[r2SCAN] wurtzite InN (P63mc), (11-20) surface, 5.4 Å film: surface energy per unit area = 1.6 J m-2
[PBE] YAl₃N₄ (P3m1, no. 156), (11-20) facet, 4.9 Å thick: surface energy per unit area = 1.4 J m-2
[PBEsol] Cu2O (Pn-3m), (111) surface, 7.4 Å film: surface energy per unit area = 0.9 J m-2
[PBE] Pb₂SnS₂Te (P3m1, no. 156), (11-20) facet, 6.5 Å thick: surface energy per unit area = 0.4 J m-2
[PBE] B20 CoSi (P213), (001) surface, 6.6 Å film: surface energy per unit area = 1.9 J m-2
[PET-OMAD-S (machine-learned potential)] Au₅CuSn₆ (P-3m1, no. 164), (10-10) facet, 3.7 Å thick: surface energy per unit area = 0.6 J m-2
[BLYP] HfMoN2 (P-6m2), (11-20) surface, 4.5 Å film (remark: doubtful: it includes the strain energy of another functional's geometry): surface energy per unit area = 1.2 J m-2
[r2SCAN+SOC] alpha-quartz germanium(IV) oxide (P3₁21, no. 152), (0001) facet, 13.3 Å thick (remark: doubtful: it includes the strain energy of another functional's geometry): surface energy per unit area = 0.8 J m-2
[PET-OMat-S (machine-learned potential)] GaAl₂As₃ (Imm2, no. 44), (010) facet, 12.1 Å thick: surface energy per unit area = 0.7 J m-2
[PBE] PdAg₂ZnAl₄ (Amm2, no. 38), (010) facet, 4.5 Å thick (remark: doubtful: it includes the strain energy of another functional's geometry): surface energy per unit area = 1.0 J m-2
[r2SCAN] CoNiGeSi (Pmc2₁, no. 26), (010) facet, 17.8 Å thick (remark: doubtful: it includes the strain energy of another functional's geometry): surface energy per unit area = 2.1 J m-2
[PBEsol+D3] ZnO (F-43m), (110) surface, 6.4 Å film: surface energy per unit area = 1.6 J m-2
[PET-OMAD-S (machine-learned potential)] RuIr (R-3m), (11-20) surface, 9.4 Å film: surface energy per unit area = 3.3 J m-2
[WC] β-tin Si (I41/amd), (110) surface, 11.9 Å film (remark: doubtful: it includes the strain energy of another functional's geometry): surface energy per unit area = 1.3 J m-2 [experiment: Si (Fd-3m): surface energy = 1.81 J/m² (single crystal, (110) face, double cantilever beam)]
[PBE] L12 Ni₃Fe, (111) facet, 8.2 Å thick: surface energy per unit area = 2.0 J m-2
[PBEsol] full-Heusler MnRh₂Sn, (110) facet, 8.8 Å thick: surface energy per unit area = 1.6 J m-2
[PBE] GeTe (P63/mmc), (10-10) surface, 14.7 Å film (remark: doubtful: it includes the strain energy of another functional's geometry): surface energy per unit area = 0.2 J m-2
[revPBE] MgZn₂O₃ (Imm2, no. 44), (010) facet, 19.4 Å thick (remark: doubtful: it includes the strain energy of another functional's geometry): surface energy per unit area = 0.8 J m-2
[PET-MAD-S 1.6+D3(BJ) (machine-learned potential)] β-trigermanium tetranitride, (0001) facet, 6.2 Å thick: surface energy per unit area = 2.4 J m-2
[PBE] SiO2 (I41/amd), (100) surface, 7.0 Å film (remark: doubtful: it includes the strain energy of another functional's geometry): surface energy per unit area = 1.0 J m-2 [experiment: SiO2 (phase not stated): mean surface energy = 0.307 J/m² (silica)]
[LAK] ordered SnSe₀.₅Te₀.₅ (R-3m, no. 166), (11-20) facet, 8.7 Å thick (remark: doubtful: it includes the strain energy of another functional's geometry): surface energy per unit area = 0.0 J m-2
[MS2] In₂AlAs₂Sb (Imm2, no. 44), (010) facet, 8.6 Å thick (remark: doubtful: it includes the strain energy of another functional's geometry): surface energy per unit area = 0.6 J m-2
[PET-OMAD-S (machine-learned potential)] calcium molybdenum oxide (I4₁/a, no. 88), (001) facet, 5.5 Å thick: surface energy per unit area = 0.4 J m-2
[PET-MAD-S 1.6 (machine-learned potential)] YSc4N5 (I4/m), (110) surface, 5.1 Å film: surface energy per unit area = 2.2 J m-2